Simulation summary

We ran vdW-DF3-opt1 on C6 Y1 (space group R-3m) and found that its volume is 10.2 Å³ per atom.